* PtP2O6 (space group Pmna), at 600 K: r²SCAN median mean free path of heat-carrying phonons 28 nm, median group velocity of heat-carrying phonons 2.6 km s⁻¹, τ_median of heat-conducting phonons 11 ps